Simulation summary

formula	system	theory	remark	stable charge q (E_F at the ML MoS₂ VBM) [e]	ground-state defect charge q with ε_F at the monolayer MoS₂ conduction-band minimum [e]
an S vacancy near the interface of amorphous HfO2 on monolayer MoS2	1.5 Å into the monolayer MoS2 from interface 2, at a site bonded to 3 Mo	HSE06+D3(BJ)	one site in one model; shallow levels aren't counted; a broken-symmetry spin state	1	-2